DFT results

| Compound | Space group | System | Method | Remark | Formation energy [eV] |
|---|---|---|---|---|---|
| In3PAsSb | Pmm2 | neutral As antisite on the P site (site 2 of 2), pure-element reservoirs, 24-atom supercell | vdW-DF | doubtful: it includes the strain energy of another functional's geometry | 0.11 |
| Cu2Sr2SSeF2 | P4mm | neutral F monovacancy, pure-element reservoirs, 32-atom supercell | r2SCAN | - | 6.81 |